First-principles data

PtSeTe in P3m1, neutral Pt-on-Te antisite, 27-atom cell / DFT (PBEsol) / electronic DOS in a window of about ±0.4 eV centered on the Fermi energy 0.316 states/eV per atom
hcp Ir in P63/mmc, Mn substituting for Ir, 6.25% Mn / PW91 / electronic DOS in a window of about ±0.4 eV centered on the Fermi energy 1.195 states/eV per atom / spin polarization near E$_{F}$ 5.72 % / net spin magnetization integrated over the cell 2.309 Bohr magnetons / highest spin magnetic moment among all atomic sites 2.878 Bohr magnetons
HfAl3 in C2/m, neutral Hf vacancy, 32-atom cell / DFT (PBEsol) / electronic DOS in a window of about ±0.4 eV centered on the Fermi energy 0.304 states/eV per atom
hexagonal close-packed Mg / vdW-DF-C09 / electronic DOS in a window of about ±0.4 eV centered on the Fermi energy 0.389 states/eV per atom / directionally averaged bare plasma frequency 7.760 eV / intraband plasma frequency ω$_{p}$ (E ∥ ab) 7.550 eV / Drude plasma energy ħω_p along the c axis 8.165 eV / directionally averaged resistivity–mean free path product 9.556 10⁻¹⁶ Ω m² / basal-plane ρλ 9.880 10⁻¹⁶ Ω m²